crystal, system, method, TS distance between the Si and Al atoms that become bonded [Å], TS distance between the H and N atoms that become bonded [Å], d(Si–H) at the TS (bond cleaved) [Å], lower bound on the imaginary mode frequency at the first-order saddle point [cm⁻¹]
adsorbate-free AlN(101̄0), "reaction SiH4(g) → SiH3* + H* (dissociative adsorption; SiH3 goes to the Al atom and H to the N atom) at two top atoms that surface each other across a trough (bare Al and bare N), 1.23 nm² slab cell", r2SCAN+rVV10, 2.84, 1.59, 1.71, 1023